Formula & Space group & Case & Method & Remark & Result \\
\hline
rutile titania & - & Re substituting for Ti, net spin moment: 0 μB for charge +3, 1 μB for charge +2 & DD-r2SCAN & depends on the cell's size; such barriers missed their lab check, and real ones can be far lower & activation barrier for capture of an electron at charge +3, Marcus model 0.09 eV \\
zircon-type ZrSiO$_4$ & - & O vacancy defect neighboring P substituting for Si, charge 0, spin 1/2, about Cs symmetry, nucleus: P with 3 O at 1.60 to 1.63 Å, part of the defect, 3.08 Å from the atom with the most spin & PBEsol on HSE06 geometries & the isotropic part lacks core polarization; in a test radical the isotropic part was over 25% off the all-electron value & isotropic hfcc a(³¹P) 918 MHz; dipolar ³¹P hyperfine coupling T (A∥ = A$_{iso}$ + 2T) 18.0 MHz \\
first transition state in the aqueous cleavage of the Si-H bond of Si(SiH3)2(OH)-H (a cluster model of silicon) by HF2⁻ with NH4⁺ & - & 3 further explicit waters, etchant at 1 mol/L, its parts already together, associative path; at this point: Si-F forms and 2 H transfers & B3LYP-D4/C-PCM & - & Si-H bond distance (bond to the leaving group) 1.514 angstrom; modulus of the imaginary frequency ω$_i$ 114 1/cm; Si-F distance (forming bond) 2.252 angstrom; angle between the forming bond and the leaving-group bond 177 deg \\
otherwise H-covered Si(110) & - & band of the rock of SiH3 bonded to Ge (mixed with the rock of SiH3 bonded to Si; 2 modes per cell) at the reacting site after the step Si2H6(g) → SiH3* + SiH3* (at two bonded surface atoms (bare Si and bare Ge)), 1.3 nm² cell & rev-vdW-DF2 & the product may have lower forms & intensity-weighted band centre (harmonic) 491 1/cm \\
a single Pd adatom on W(110), with half a layer of O in threefold hollows (2×1) & - & unreacted with the surface & RPBE & the same calculation in r2SCAN+rVV10 missed its lab check & E$_{bind}$ vs. free atom (> 0 if bound) 3.07 eV \\
bilayer of ZrSSe (S-Zr-Se from the bottom) on ZrSSe (Se-Zr-S from the bottom) sliding from AcB CaB to AcB AbC stacking & - & stacking listed bottom to top, anions in uppercase & r2SCAN+rVV10 & not checked against measurements & shear domain-wall energy per unit length in the FK model 0.635 eV/nm; tensile DW energy (FK model) 1.005 eV/nm; width of a tensile stacking boundary according to the Frenkel-Kontorova model 7.43 nm \\
interstitial boron in the Σ5 (210)[001] symmetrical tilt grain boundary of face-centred cubic Cu & - & 1 B/(0.14 nm² GB), tension ⊥ GB, T = 0 K, fixed lateral cell, 30-site bicrystal, min. width 3.6 Å, GB–GB distance 12 Å, ε vs. clean bicrystal length, tension > 0 & r2SCAN meta-GGA & - & normal stress σ at a strain of 0% -4.0 GPa; normal stress σ at a strain of 3% 2.7 GPa; normal stress σ at a strain of 6% 8.3 GPa; normal stress σ at a strain of 9% 12.9 GPa; normal stress σ at a strain of 12% 16.1 GPa; normal stress σ at a strain of 15% 18.3 GPa \\
zirconium-doped wurtzite AlN (6.25% of the cation sites) with 2.08% compensating cation vacancies & - & (0001) film, -1% biaxial strain, Al$_{44}$Zr$_3$N$_{48}$ SQS cell, homogeneous polarization switching via the h-BN-like structure & r2SCAN meta-GGA & the same calculation in r2SCAN+rVV10 missed its lab check; real films switch at far lower fields & forward-switching intrinsic E$_c$, from the steepest gradient of the energy–polarization path 34.4 MV/cm; intrinsic E$_c$ from the steepest slope of the path (backward) 34.7 MV/cm \\
interstitial H near the interface of Si$_3$N$_4$ with GaN of either polarity & - & 4.9 Å into GaN from interface 2, N face (000$\bar{1}$) of GaN against Si$_3$N$_4$, bonded to 1 N at charge +1 and to 3 Ga at charge -1 & TASK & one site in one model; shallow levels aren't counted & q(E$_F$ = E$_{VBM}$), GaN 1 e; charge state with the lowest formation energy for E$_F$ at the CBM of GaN -1 e \\
single Al atom adsorbed at a close-packed step of Rh(100) & - & - & RPBE & the same calculation in r2SCAN+rVV10 missed its lab check on metal adatoms & E$_{ads}$ at the step foot (vs. free atom, negative = bound) -5.046 eV \\
thermal ALD of Mo on Mo(111) from MoF6, then HCOOH & - & doses: 10 Pa for 2 s then 100 Pa for 10 s, with 5 s purges & a mean-field microkinetic model on optB88-vdW//rev-vdW-DF2 (worse than guessing on published processes) & this model missed its lab check; saturation is unsure, as dense layers rebuild the surface; etching; that may be false, as this functional puts deposition too far uphill & net Mo GPC at 300 °C -6.8 atoms/nm² \\
h-boron nitride & - & Mg substituting for B neighboring C substituting for N, at the measured lattice, charge +1, spin 1/2, about Cs symmetry, nucleus: Mg with 3 N at 2.01 to 2.10 Å and 1 C at 2.10 Å, part of the defect, 2.01 Å from the atom with the most spin & HSE06 hybrid DFT & the isotropic part lacks core polarization & isotropic part of the ²⁵Mg hyperfine tensor 6.60 MHz; anisotropic ²⁵Mg hyperfine coupling constant b (A∥ = a + 2b) -0.57 MHz \\
α-aluminum oxide & No. 167 & Mo substituting for Al, charge +1, spin 1, about C1 symmetry, nucleus: O with 3 Al at 1.85 to 2.01 Å and 1 Mo at 1.99 Å, 1.99 Å from the atom with the most spin & HSE06 hybrid DFT & - & isotropic ¹⁷O HFCC -0.47 MHz; A$_{dip}$(¹⁷O) (A∥ = A$_{iso}$ + 2A_dip) 3.28 MHz; ¹⁷O C$_Q$ 2.15 MHz; EFG asymmetry (V$_{xx}$ − V$_{yy}$)/V$_{zz}$ 0.77; spin density integrated over the atom's Voronoi cell 0.093 electrons; PAW-sphere p spin population of the atom 0.040 electrons \\
amorphous In-Zn oxide (In:Zn = 1:3) & - & O atom (bonded to 2 In and 2 Zn; 3.73 Å from the defect) at interstitial H (charge -1; as H on metal; nearest metals Zn at 1.6 Å, Zn at 2.4 Å, Zn at 2.4 Å, Zn at 2.7 Å and Zn at 3.2 Å) & LAK on r2SCAN geometries & such values missed their lab check; a learned potential made the glass; usually not the lowest form at this charge; includes a lasting rearrangement of the glass & NQCC C_Q for ¹⁷O -2.30 MHz \\
GaN(0001) with 75% of the surface Ga atoms terminated by OH and 25% by H$_2$O, after adsorption of 7.6 HCl/nm² & - & 1.05 nm² surface cell & r2SCAN+rVV10 & a rebuilt layer, which a real surface needn't reach; from a provisional projection; the polar slab has an unscreened field; the starting surface has a lower form & initial-state average ICOHP of the back bonds to N left unbroken, for surface Ga that gains 1 added Cl neighbours -5.75 eV; avg. ICOHP (Ga–N back bonds, intact), after modification, surface Ga bound to 1 added Cl -5.53 eV \\
α-cristobalite SiO$_2$(101) at a hydroxyl coverage of 4.9 nm⁻² (one OH per silanol Si) & - & reaction Si-O-H* + SiCl4 → Si-O-SiCl3* + HCl (next cycle's ligand exchange; following O-H* + SiCl4 → O-SiCl3* + HCl and then O-SiCl3* + H2O → O-SiCl2(OH)* + HCl and then O-SiCl2(OH)* + H2O → O-SiCl(OH)2* + HCl and then O-SiCl(OH)2* + H2O → O-Si(OH)3* + HCl; the grafted Si is bonded to one O of the surface), 1.63 nm² supercell & r2SCAN+rVV10 & charges from the smooth valence density & net charge on the reacting Si atom from Bader analysis of the transition state 2.93 e; net charge on the reacting Cl atom from Bader analysis of the transition state -0.70 e \\
gas-phase oxidative addition Ir(EtCp)(CO) + CH3OH → IrH(CH3O)(EtCp)(CO) & - & - & transition-state theory with Eckart tunneling on ωB97M-V//ωB97X-D3(BJ) & this method missed its lab check on rates; needs a change of spin, so may be far slower; overstated, as the saddle lies below the reactants; may be far slower at low pressure; a path in another spin may be far faster; strong spin-orbit coupling is left out & log10 of the singlet-channel reaction efficiency k/k$_{coll}$ at 100 °C in the high-pressure limit -1.5; log10 of the singlet-channel reaction efficiency k/k$_{coll}$ at 200 °C in the high-pressure limit -2.5; log10 of the singlet-channel reaction efficiency k/k$_{coll}$ at 300 °C in the high-pressure limit -3.2; log10 of the singlet-channel reaction efficiency k/k$_{coll}$ at 400 °C in the high-pressure limit -3.6 \\
DMA/TiC(100), bare surface & - & adsorbed as the whole molecule, 0.82 per square nanometre & r2SCAN+rVV10 & - & deformation energy of the surface 0.10 eV; E(adsorbate in adsorbed geometry) − E(relaxed free adsorbate) 0.02 eV; interaction energy of the deformed adsorbate and surface -1.27 eV; nonlocal correlation contribution to the adsorption energy (dispersion) -0.31 eV \\
AlH(CH$_3$)$_2$(ads) → Al(CH$_3$)$_2$(ads) + H(ads) on Al-terminated Al$_3$Ta(110), CH$_3$-precovered at 8.6 nm⁻² & - & surface cell area 1.4 nm² & RPBE//rev-vdW-DF2 & the layer has a lower arrangement that the search missed; the layer rearranges into a higher form than its reference, and a lower one may exist & E$_{TS}$ relative to the gas-phase reactant 2.51 eV \\
zinc-blende gallium(III) phosphide & No. 216 & Te substituting for P neighboring Si substituting for Ga, charge 0, atom: Si with 3 P at 2.29 Å and 3 Ga at 2.91 to 2.92 Å, part of the defect & HSE06 ΔSCF on r2SCAN geometries & such values missed their lab check; one k-point can split like atoms by about 0.3 eV; the frozen core may make Si's shifts 10 to 20% too large & Si 2p core-level binding energy shift relative to substitutional Si on the Ga site in charge state +1 -1.86 eV \\
H$_3$PO$_4$-induced splitting of Si(OH)$_3$-N(CH$_3$)SiH$_3$ (SiCN model cluster) at its Si–N bond under aqueous conditions & - & with 3 extra explicit water molecules and 1 M etchant, via an associative route & ωB97M-V/SMD//B3LYP-D4 & this method missed its lab check; ωB97M-V's Si-N barriers are far below those from measured etch rates & free energy of activation ΔG$_{act}$ (25 °C, max. rise from reactants or any prior minimum) 31.6 kJ mol⁻¹; log10(k$_{Eyring}$/s⁻¹) per bond at 25 °C with 1 mol/L etchant 7.3; log_10 of the second-order transition-state theory rate constant per bond in M⁻¹ s⁻¹ (25 °C, dilute limit) 7.3 \\
SiO$_2$ (nitrided) on SiC (4H polytype, polar planes) & - & Si atom (bonded to 4 C at 1.85 to 1.93 Å; 1.8 Å from the defect's centre; 1.4 Å into the 4H-SiC from the interface at the C face (000-1) of 4H-SiC) at a C dangling bond (backed by three Si) (charge 0; spin moment 1 μB; 1.0 Å into the 4H-SiC from the interface at the C face (000-1) of 4H-SiC) in a stack & HSE06 ΔSCF & atoms' shifts narrowly missed their lab check; one small model of the interface; the mean of any spin-split line; the frozen core made Si's shifts 12% too large in test molecules & Si 2p XPS peak shift toward higher binding energy relative to the mean line inside defect-free 4H-SiC 0.23 eV \\
α-quartz GeO2 & P3121 & vacancy of O next to interstitial H, charge -1, atom: O with 2 Ge at 1.73 to 1.83 Å, 2.8 Å from the defect & r2SCAN ΔSCF & such values missed their lab check & E$_B$(O 1s) − E$_B$(O 1s, perfect crystal) -1.36 eV; initial-state contribution to the O 1s core-level shift relative to the perfect crystal -1.14 eV; ΔE$_B$(O 1s) due to final-state effects (vs. the pristine host) -0.22 eV \\
ordered Ga$_{0.75}$Al$_{0.25}$P & No. 215 & Mg substituting for Al, ordered phase of the alloy & r2SCAN with HSE06 band edges & this method missed its lab check & q$_{max}$ (stable charge states) 0.00 e; minimum stable charge state -1 e \\